Calculated properties

Compound  Space group  Functional  Result
SrRu<sub>4</sub>Bi<sub>12</sub>  Im-3  r2SCAN+rVV10  strontium 4d density of states at the Fermi energy per eV per strontium atom 0.17; ruthenium 4d density of states at the Fermi energy per eV per ruthenium atom 1.15; bismuth 6s density of states at the Fermi energy per eV per bismuth atom 0.017; bismuth 6p density of states at the Fermi energy per eV per bismuth atom 0.63
Sc2TiZnC  P4/mmm  r²SCAN  maximum spin moment within an atomic sphere 0.25 μ_B
Zr6PtSi2  P-62m  r²SCAN  hyperbolic spectral bandwidth Δ(ħω) 0.00 eV; mean ε2 over 800–2500 nm (interband only, no Drude term) 38
Ba<sub>3</sub>Ga<sub>2</sub>As<sub>4</sub>  C2/m  r2SCAN+rVV10  atomic volume 29.0 Å³/atom
NaTl<sub>2</sub>Al<sub>3</sub>F<sub>12</sub>  R-3m  r2SCAN shifted to the HSE06 gap with spin–orbit coupling  real part of the refractive index at 589 nm with the electric field perpendicular to c 1.57; refractive index n<sub>c</sub> at 589 nm 1.56
YBi<sub>2</sub>Cu<sub>2</sub>O<sub>4</sub>Se<sub>2</sub>  I4/mmm  r²SCAN  bulk modulus B<sub>0</sub> 72 GPa
orthorhombic C4H3BF2LiNO4  Pnma, orthorhombic  r2SCAN+rVV10  ⟨V<sub>Bader</sub>⟩(Li) 3.2 Å³; ⟨V<sub>Bader</sub>⟩(B) 1.1 Å³; ⟨V<sub>Bader</sub>⟩(C) 7.1 Å³; ⟨V<sub>Bader</sub>⟩(O) 16.6 Å³; ⟨V<sub>Bader</sub>⟩(N) 21.0 Å³; ⟨V<sub>Bader</sub>⟩(H) 6.0 Å³
Sc<sub>6</sub>Sb<sub>3</sub>As<sub>2</sub>Se  C2/m  r²SCAN  zz component of the As electric-field-gradient tensor in its principal axis system -0.56 ×10²¹ V/m²; asymmetry parameter η of the As EFG tensor 0.06; magnitude of e²qQ/h at the As site 4.18 MHz; highest As NQR frequency 2.09 MHz; zz component of the Se electric-field-gradient tensor in its principal axis system -2.02 ×10²¹ V/m²; asymmetry parameter η of the Se EFG tensor 0.28
NaCrCl<sub>4</sub>  C2/c  r2SCAN+U+rVV10  electron density-of-states effective mass 11 mₑ; effective density of states for electrons at T = 300 K 9.4e+20 per cm³; energy difference from the first conduction band to the next with the same spin 0.00 eV; separation between the spin-up and spin-down conduction band minima 1.11 eV; effective mass (holes) 3.2 mₑ; valence-band density-of-states effective mass 1.9 mₑ
La4MnSn8  Pmm2  r²SCAN  d<sub>NN</sub>(Mn–Sn) 2.64 angstrom; Sn–Sn nearest-neighbor distance 2.92 angstrom; d<sub>NN</sub>(La–Sn) 3.31 angstrom
CrTa2F12  P-1  r2SCAN+U+rVV10  chromium site moment 3.15 μ_B
C<sub>12</sub>H<sub>15</sub>NOS  P-1  r2SCAN+rVV10  electron density-of-states effective mass 3.7 mₑ; effective density of states for electrons at T = 300 K 1.8e+20 per cm³; splitting between the lowest and second-lowest conduction bands 0.21 eV; effective mass (holes) 7.1 mₑ; valence-band density-of-states effective mass 8.5 mₑ; N<sub>V</sub> (300 K) 6.2e+20 per cm³